Computed values

We ran r²SCAN+D3(BJ) on Cu2VTe3Se [Cm] and found that its mean distance d_avg of the 3 nearest atoms from the Te site is 2.539 Å. When GaB2 [P6/mmm] is calculated with r2SCAN, the mean atomic volume is 9.4 Å³ per atom. We ran HSE06+D3 on the thallium indium chloride TlInCl6 [C2] (under biaxial strain of -2.4% in the (001) plane) (remark: doubtful) and found that its hole effective mass m_h* harmonically averaged over directions is 2.150 m₀. We ran r2SCAN on In2AsP [P4/mmm] (+0.75% shear deformation between [001] and [110]) and found that its theoretical band gap is 0.00 eV. We ran HSE06 on the strontium hafnium titanium oxide Sr2HfTiO6 [P4/mmm] (at 2.5 gigapascals) and found that its mean atomic volume is 12.7 Å³ per atom. When LaZnPO [R-3m] is calculated with MACE-MPA-0 (machine-learned potential), the bulk modulus B_0 is 104 GPa. When the magnesium beryllium zinc telluride Mg2BeZn2Te5 [I-4m2] is calculated with r2SCAN, the mean atomic volume is 29.3 Å³ per atom. When Li2EuGeS4 [I-42m] (+1.5% biaxial strain in the (100) plane) is calculated with M05-2X, the maximum spin magnetic moment on a single atom is 6.873 μB. We ran r2SCAN on Zn4STe3 [R3m] and found that its mean atomic volume is 26.2 Å³ per atom. We ran PET-MAD-S 1.6+D3(BJ) (machine-learned potential) on In2Te3 [Cmc21] (+1% biaxial strain in the (001) plane) and found that its total energy per atom referenced to zero strain is 1.131 meV/atom and its average in-plane normal stress (+ tensile, − compressive) is 0.513 GPa. We ran CAM-B3LYP on Tl2InBr4Cl [I4mm] (at the lattice parameters of Cs2InBr4Cl) and found that its theoretical lowest direct band-gap energy E_dir is 6.741 eV. We ran rMS-RPBEl on the zinc copper hafnium oxide ZnCuHf2O6 [R3] and found that its magnetization M is 0.10 μ_B/atom.